An O atom (neighbours Ga at 1.87 Å (which has 4 O), Ga at 1.90 Å (4 O), In at 2.23 Å (6 O)) in InGaZnO₄ in a low-density amorphous state at 5.24 g/cm³ (non-defective cell, melt-quench realization 1, spectrum broadened by 1 eV, photon energies calibrated using the experimental ZnO peak) was studied in r²SCAN with half a core hole (remark: such values missed their lab check; a learned potential made the glass), where its onset of the O K-edge absorption (where the cross-section reaches 0.25 Mb) equals 532.52 eV, its centroid of the O K-edge absorption (over 528 to 548 eV) equals 538.60 eV, its peak energy of the O K-edge absorption (1st of 3 peaks) equals 535.5 eV, its peak energy of the O K-edge absorption (2nd of 3 peaks) equals 540.7 eV and its peak energy of the O K-edge absorption (3rd of 3 peaks) equals 545.0 eV.